Computed values

Formula	Symmetry	Theory	Lattice constant a [Å]	Lattice constant c [Å]	Density [g/cm³]	Mean distance to the nearest neighbour [Å]	Shortest distance from Si to its first shell of neighbours [Å]	Longest distance from Si to its first shell of neighbours [Å]
SnSi2Ge3	I-4m2	GGA-PBEsol	4.044	17.20	4.637	2.450	2.420	2.431